compound; space group; system; functional; remark; result
2H-aluminum nitride; -; complex formed by nitrogen-site carbon and nitrogen-site carbon, charge +3, spin 1/2, about Cs symmetry, nucleus: N with 4 Al at 1.85 to 1.90 Å, 3.33 Å from the atom with the most spin; DD-PBE0 on HSE06 geometries; -; "isotropic part of the nitrogen-14 hyperfine tensor 4.54 MHz; ¹⁴N anisotropic hyperfine constant b (A∥ = a + 2b) 1.32 MHz; ¹⁴N NQCC -0.19 MHz; Voronoi atomic spin population ρ 0.024 electrons"
wurtzite GaN; P63mc; Ca on Ga's site next to Mn on Ga's site, charge -1, spin 2, about Cs symmetry, nucleus: N with 1 Mn at 1.87 Å, 2 Ga at 1.91 Å and 1 Ca at 2.26 Å, 1.87 Å from the atom with the most spin; r²SCAN on HSE06 geometries; in a test radical the isotropic part was over 25% off the all-electron value; "isotropic part of the nitrogen-14 hyperfine tensor 0.26 MHz; ¹⁴N anisotropic hyperfine constant b (A∥ = a + 2b) -1.84 MHz"
h-BN; P63/mmc; C on N's site next to a vacancy of B, at the measured lattice, charge -1, spin 1/2, about C1 symmetry, nucleus: N with 2 B at 1.47 to 1.59 Å and 1 C at 1.59 Å, 1.59 Å from the atom with the most spin; PBEsol on HSE06 geometries; a lower, rearranged state exists; "isotropic part of the nitrogen-14 hyperfine tensor -2.23 MHz; ¹⁴N anisotropic hyperfine constant b (A∥ = a + 2b) 3.89 MHz; ¹⁴N NQCC 3.17 MHz; Voronoi atomic spin population ρ 0.065 electrons"
β-silicon nitride; P6₃/m; complex formed by silicon-site hafnium and a silicon-on-nitrogen antisite, charge 0, spin 1/2, on the N site with 3 Si at a mean 1.74 Å, about C1 symmetry, nucleus: N with 4 Si at 1.80 to 2.03 Å, 2.03 Å from the atom with the most spin; r²SCAN on HSE06 geometries; in a test radical the isotropic part was over 25% off the all-electron value; "isotropic part of the nitrogen-14 hyperfine tensor 4.25 MHz; ¹⁴N anisotropic hyperfine constant b (A∥ = a + 2b) 2.71 MHz"